Simulation summary

Crystal & Space group & Method & Result \\
\hline
tetragonal Re$_2$Ta(116) surface & I4/mmm & r2SCAN & E$_{vac}$ − E$_F$ 4.4 eV \\
triclinic Mo$_4$Cs$_5$AsO$_{16}$ & P$\bar{1}$ & r2SCAN & ΔE$_f$ -2.1 eV/atom \\
Ta13W6Tl & P4/nmm & r2SCAN+rVV10 & volume per atom 18 Å³ per atom \\
cubic PdSbAs & P2$_1$3 & r2SCAN & theoretical density 8.13 g/cm³; energy relative to the most stable decomposition products 11 meV per atom; cohesive energy (E$_{coh}$) 3.51 eV/atom; DOS at the Fermi level 0.25 per eV per atom \\
Ca2MoRe2O12 & C2/c & r2SCAN & computed E$_g$^dir 3.59 eV \\
monoclinic Na$_8$GdGa$_6$Ge$_5$O$_{24}$(CH$_4$)(BH$_4$) & P2 & r2SCAN & theoretical density 3.22 g/cm³; energy relative to the most stable decomposition products 89 meV per atom; cohesive energy (E$_{coh}$) 4.48 eV/atom \\
scheelite HfGeO$_4$ & - & r2SCAN0 & computed E$_g$^dir 7.74 eV; computed band-gap energy (incl. SOC) 7.56 eV; theoretical density 8.59 g/cm³; energy relative to the most stable decomposition products -24 meV per atom \\
tetragonal PdMg$_2$Te$_2$(100) surface & I$\bar{4}$2d & r2SCAN+rVV10 & VBM depth below vacuum 4.6 eV \\
orthorhombic Zn$_5$BeP$_4$(011) surface & Pmmn & the study of adsorption in HSE06 (starting from r2SCAN's structures) & CO adsorption energy (HSE06) -0.46 eV \\
tetragonal Th$_2$N$_2$Te & I4/mmm & r2SCAN & net magnetization 0.0 μ_B/atom \\
tetragonal SnGa$_2$ZnAs$_4$ & I$\bar{4}$2m & r2SCAN+rVV10 & hydrogenic donor binding energy 2.7 meV; hydrogenic donor radius 181.5 angstrom; static permittivity ε$_s$ in the screened Coulomb potential of a point charge 14.5 \\
Cr2NbO6 & P42/mnm & r2SCAN & net magnetization 0.6 μ_B/atom \\
cubic RuThTe & F$\bar{4}$3m & r2SCAN & computed electronic band gap 0.4 eV \\
tetragonal Co$_2$ScP$_2$(103) surface & I4/mmm & r2SCAN & specific surface energy 1.4 J/m^2 \\
tetragonal RuZn$_8$Mg$_{31}$O$_{40}$ & P4/m & r2SCAN & K$_0$ 174 GPa \\
tetragonal Ga$_4$Co$_8$Sc$_{18}$GeSi & P4/mmm & r2SCAN & ΔE$_f$ -0.4 eV/atom \\
triclinic Sn$_3$HfMg$_2$I$_{14}$ & P1 & HSE06 & computed electronic band gap 2.5 eV \\
trigonal Al$_{11}$Cs$_3$O$_{18}$ & P$\bar{3}$m1 & r2SCAN+rVV10 & volume per atom 12 Å³ per atom \\
orthorhombic ordered CdTe$_{0.5}$Se$_{0.5}$ & Pna2$_1$ & HSE06 & volume per atom 32 Å³ per atom \\
orthorhombic RhBiO$_3$ & Pnma & r2SCAN & shear modulus G 68 GPa; Young's modulus 182 GPa \\
triclinic In$_4$Zn$_3$CdGe$_4$N$_{12}$ & P1 & DD-r2SCANH with spin-orbit coupling & E$_g$^dir − E$_g$ (DD-r2SCANH) 0.00 eV \\
B2 RhGa & Pm-3m & r2SCAN & K$_0$ 211 GPa \\
α-Mn$_2$O$_3$ & Pbca & r2SCAN+U & η$_{OER}$ 0.76 V; ΔG(OH* → O*) 1.99 eV; OH adsorption free energy 0.38 eV; abs(ΔG_O* − ΔG_OH* − 1.6 eV) 0.39 eV \\
ErBO3 & R-3c & derived from the study of a defect (r2SCAN, against HSE06's band edges), and from the study of self-trapping (r2SCAN, with the carrier's self-interaction removed) & energy cost of replacing a hole with a proton -0.99 eV \\